DFT results

1. Cl loss from AlCl3* to give AlCl2* and Cl* on the Al-terminated (110) facet of Al3Ti already carrying 17.9 Ti adatoms per nm², 1.4 nm² cell: r2SCAN+rVV10//rev-vdW-DF2 (remark: the same calculation in rev-vdW-DF2 missed its lab check on clean surfaces' barriers; the surface itself rearranges; the program warned about an electronic state) TS energy vs. gas-phase reactant -3.51 eV, transition-state energy relative to that on the clean surface, both referenced to the gas phase -1.65 eV
2. bond-breaking step RuOF4* → RuOF3* + F* on silicon-precovered ruthenium (0001), 11.8 Si nm⁻², 1.02 nm² cell: rev-vdW-DF2 (remark: this method missed its lab check on clean surfaces' barriers; the layer has a lower arrangement that the search missed; the surface itself rearranges; further bonds break past the saddle) TS energy vs. gas-phase reactant -6.89 eV, transition-state energy relative to that on the clean surface, both referenced to the gas phase -2.53 eV
3. dissociation of adsorbed Si3H8 into adsorbed SiH3SiH2 and SiH3 on Si-terminated NbSi2(10-12) with 9.1 preadsorbed Cl atoms per nm², 1.53 nm² cell: r2SCAN+rVV10//rev-vdW-DF2 (remark: the same calculation in rev-vdW-DF2 missed its lab check on clean surfaces' barriers; the layer has a lower arrangement that the search missed; the surface itself rearranges; the layer rearranges into a higher form than its reference, and a lower one may exist; the search may have missed a lower arrangement of the layer; may include a further rebuilding of the surface; getting through the layer probably has a higher barrier; only an estimate, as no saddle converged) TS energy vs. gas-phase reactant 1.23 eV
4. Si3H8(ads) → SiH3SiHSiH3(ads) + H(ads) over O-precovered (12.3 per nm²) Ru/Si-terminated RuSi(110) of the CsCl type, 0.97 nm² cell: RPBE//rev-vdW-DF2 (remark: the layer has a lower arrangement that the search missed; the barrier may be too high, as the path starts above the reactants' lowest state; the surface itself rearranges; counts from the reactant's rearranged layer; the top may be too high, as its layer is in a higher form than the reactant's; the search may have missed a lower arrangement of the layer; may include a further rebuilding of the surface; a lower path, on which other bonds change too, may exist; any barrier to entering the layer is left out) TS energy vs. gas-phase reactant 1.39 eV